Co(CH$_2$CHCH$_2$)(CO)$_3$* → Co(CO)$_3$* + CH$_2$CHCH$_2$* step on a mixed Co/Si-terminated CoSi(100) slab carrying 5.1 co-adsorbed CH$_3$ per nm², supercell area of 1.56 nm²
functional: RPBE//rev-vdW-DF2
remark: the barrier may be too high, as the path starts above the reactants' lowest state; the reactant is unbound in this method, so this means little
barrier height from the adsorbed reactant to the transition state: 1.89 eV

amorphous indium-gallium oxide (1:5 In:Ga), Ga atom (bonded to 4 O at 1.81 to 1.92 Å), pristine, quenched model 3
functional: r2SCAN meta-GGA
remark: such values missed their lab check; a learned potential made the glass
⁷¹Ga quadrupole coupling C_Q (eQV_zz/h): -18.5 MHz
quadrupolar asymmetry: 0.82

monoclinic HfO2 (space group P21/c), Sr on Hf's site next to interstitial Cu, charge 0, spin 1/2, about C1 symmetry, nucleus: O with 1 Cu at 1.90 Å, 2 Hf at 2.11 to 2.12 Å and 1 Sr at 2.42 Å, 1.9 Å from the atom with the most spin
functional: PBEsol on HSE06 geometries
a$_{iso}$(¹⁷O): -23.3 MHz
anisotropic part b of the ¹⁷O hyperfine interaction (A∥ = a$_{iso}$ + 2b): -18.5 MHz
eQV_zz/h at the ¹⁷O nucleus: 4.63 MHz
∫(ρ↑ − ρ↓) dV over the atom's Voronoi cell: 0.113 electrons

Ti-doped orthorhombic Pbcn Hf$_{0.25}$Zr$_{0.75}$O$_2$ with 3.12% of cation sites doped, zero stress, one Zr$_{24}$Hf$_7$TiO$_{64}$ special quasirandom structure (SQS)
functional: r2SCAN meta-GGA
remark: not checked against measurements
energy difference from the polar Pca2_1 phase, E − E(Pca2_1): 49.7 meV per formula unit

fourth transition state in the aqueous cleavage of the Si-O bond of Si(OH)F2-OH by water, 3 further explicit waters, in pure water, associative path; at this point: Si-O breaks
functional: B3LYP-D4/C-PCM
remark: the vibrations don't confirm a saddle
length of the Si–O bond to the leaving group: 2.383 Å
imaginary frequency (absolute value): 15 1/cm

low-density amorphous structure of InGaZnO$_4$ at 4.75 grams per cubic centimetre, O atom (neighbours Zn at 1.94 Å (which has 4 O), Zn at 1.94 Å (4 O), Zn at 1.98 Å (4 O), Zn at 2.05 Å (4 O)), no defects, quench #4, broadening = 1 eV, energy calibrated to expt. ZnO peak
functional: r2SCAN with half a core hole
remark: such values missed their lab check; a learned potential made the glass
oxygen K-edge XAS onset (0.25 Mb cross-section threshold): 531.84 eV
center of gravity of the O K-edge absorption from 528 to 548 eV: 539.15 eV
energy position of peak 1 of 3 in the O K-edge X-ray absorption near-edge structure: 534.2 eV
absorption peak position E$_{peak}$ at the O K edge (peak 2 of 3): 538.6 eV
O K-edge photoabsorption peak location (no. 3 of 3): 545.0 eV

amorphous indium gallium zinc oxide with an atomic ratio of In:Ga:Zn = 3:1:2, Ga atom (neighbours O at 1.80, 1.89 and 1.90 Å; H at 1.60 Å; nearest metal Zn at 3.05 Å; 1.6 Å from the defect) at an O vacancy holding one H (charge -1; as H on metal; the missing O was bonded to 3 In and 1 Ga; nearest metals In at 2.0 Å, Ga at 2.1 Å, In at 2.2 Å, In at 2.2 Å and Zn at 3.3 Å)
functional: HSE06 ΔSCF on r2SCAN geometries
remark: not checked against measurements; a learned potential made the glass; it may ionize in a larger cell; metals trap two of the electrons, and in HSE06 such forms are almost never as stable as charge +1; without the cell's charged background, about 0.2 eV higher per unit of positive charge
Ga 2p core-level shift (CLS) from the mean Ga binding energy in the pristine film: -0.20 eV

RuO$_4$ on unpassivated In$_{0.5}$Ga$_{0.5}$As(110), associative (non-dissociative) adsorption at 0.69 nm⁻²
functional: rev-vdW-DF2//r2SCAN+rVV10
remark: the same calculation in r2SCAN+rVV10 missed its lab check; the alloy is an ordered stand-in; a bond of the surface opens
adsorption energy (negative if bound): -2.33 eV

reaction Ti(N(CH3)2)3Cp(g) + 2 SiH4(g) → TiSi2(s) + CpH(g) + 3 CH3NCH2(g) + 5 H2(g)
functional: r2SCAN+rVV10//rev-vdW-DF2
remark: this method missed its lab check, putting depositions too far uphill
ΔE$_{rxn}$ (electronic): 4.53 eV
free energy change of the reaction at 200 °C, 1 bar of each gas: 0.09 eV
free energy change of the reaction at 300 °C, 1 bar of each gas: -0.71 eV
free energy change of the reaction at 400 °C, 1 bar of each gas: -1.52 eV

phosphorus-doped SnO$_2$ (P42/mnm) with [P_Sn] = 5.7×10²⁰ cm⁻³ (2.08% of that sublattice), regularly spaced neutral dopants, constrained to the pristine r2SCAN cell
functional: r2SCAN meta-GGA
remark: not checked against measurements
average relative lattice constant change expected on relaxing the supercell: -0.159 %
c-axis lattice strain upon cell relaxation: -0.220 %
basal-plane strain upon cell relaxation: -0.129 %
doping-induced linear strain coefficient β (ε = βN): -2.77 Å^3
theoretical shift in band-gap energy when only the dopants' lattice strain is included: 0.058 eV

diamond (Fd-3m) with Al on 3.12% of the C sites (5.5×10²¹ cm⁻³), periodic array of neutral dopants, at the undoped r2SCAN lattice, site symmetry -43m
functional: r2SCAN meta-GGA
remark: not checked against measurements
avg. NN bond length at the Al atom: 1.776 Å
displacement of the Al atom from its ideal lattice site: 0.00 Å
average nearest-neighbor distance of the replaced atom in the undoped crystal: 1.541 Å

zircon-type hafnium orthosilicate, O-site F complexed with Hf-site La, charge -1, spin 1/2, about Cs symmetry, nucleus: F with 1 Si at 1.85 Å, 1 Hf at 2.37 Å and 1 La at 2.42 Å, part of the defect, 1.85 Å from the atom with the most spin
functional: r2SCAN on HSE06 geometries
remark: this charge is never the stable one; in a test radical the isotropic part was over 25% off the all-electron value
isotropic part of the fluorine-19 hyperfine coupling: -6.35 MHz
¹⁹F axial hyperfine parameter (A∥ − a$_{iso}$)/2: 1.48 MHz

gaseous S(NHMe)(NEtMe), name: (ethylmethylamido)(methylamido)sulfur
functional: ωB97M-V without VV10//ωB97X-D3(BJ)
μ: 2.49 D

uncharged aqueous species [Pb(C$_2$H$_3$O$_2$)(OH)(H$_2$O)], roughly seesaw, singlet, ligand bound by 2 carboxyl O; ligand, in any protonation state: acetate
functional: B3LYP-D4/C-PCM with no outer waters
length of the O–H bond to the most positive H atom: 0.971 Å
vibrational ZPE: 222.2 kJ mol⁻¹
CN of Pb: 4

orthorhombic yttrium trifluoride (space group Pnma), P interstitial defect
functional: r2SCAN meta-GGA
nearest-neighbor P-F distance (charge state +5): 1.60 Å
nearest-neighbor P-F distance (charge state +3): 1.65 Å
nearest-neighbor P-F distance (charge state +1): 1.79 Å
nearest-neighbor P-F distance (charge state 0): 1.78 Å
nearest-neighbor P-F distance (charge state -1): 1.73 Å
nearest-neighbor P-Y distance (charge state -3): 2.73 Å

wurtzite gallium(III) nitride, Ga-site Ge complexed with the N vacancy, charge +1, spin 1/2, about C3v symmetry, nucleus: Ga with 4 N at 1.94 to 1.97 Å, 3.18 Å from the atom with the most spin, mean of 6 alike
functional: HSE06 hybrid DFT
C$_Q$(⁶⁹Ga): 8.32 MHz
η$_{EFG}$: 0.63
∫(ρ↑ − ρ↓) dV over the atom's Voronoi cell: 0.000 electrons
integrated s spin density inside the atomic PAW sphere: -0.001 electrons
p-orbital spin population in the atom's PAW sphere: -0.001 electrons